- rhombohedral In2TeS (#160): PET-MAD-S 1.6 (machine-learned potential) elastic stiffness c44 19.94 GPa, Hill-averaged Poisson ratio 0.303, longitudinal sound velocity vl (polycrystalline) 3.420 km s⁻¹, transverse sound velocity vt of the polycrystalline aggregate 1.817 km s⁻¹, Debye temperature (elastic) 200.7 K
- rhombohedral Mg2Pd3In (#166): MS-B86bl volume per atom 18.1 Å^3/atom